DFT results

| Formula | System | Functional | Remark | Average distance between the defect P atom and 4 neighboring P atoms (64-site supercell, single k-point) [Å] |
|---|---|---|---|---|
| gallium phosphide | P-on-Ga antisite, +2 charge state, Td symmetry | RPBE at r2SCAN's lattice | further local modes may be missing | 2.250 |